Simulation summary

Calculations on a complex of a hydrogen interstitial defect and a substitutional gold impurity in silicon (charge -1, spin 1/2, about C1 symmetry, nucleus: Si with 3 Si at 2.32 to 2.34 Å, 1 H at 2.40 Å and 1 Au at 2.41 Å, 4.08 Å from the atom with the most spin) with HSE yield a Voronoi atomic spin population ρ of 0.001 electrons, a net s-electron spin within the atom's projector augmented-wave sphere of -0.003 electrons, an integrated p spin density inside the atomic PAW sphere of -0.004 electrons and a d-orbital spin population in the atom's PAW sphere of 0.004 electrons.